DFT results

bare wurtzite ZnO(10-10), Cl atom (bonded to 2 Zn of the surface) of reacted MoO2Cl2 (split into ClMoO2 (on O and Zn) and Cl (on Zn)), coverage 0.75 per nm² by PBEsol ΔSCF on r2SCAN+rVV10 geometries (remark: its lab check passed, but had no case like this; other products may be lower) -> Cl 2p3/2 core-level binding energy (CLBE, from the surface's pre-adsorption vacuum level, aligned to one measured peak) 203.65 eV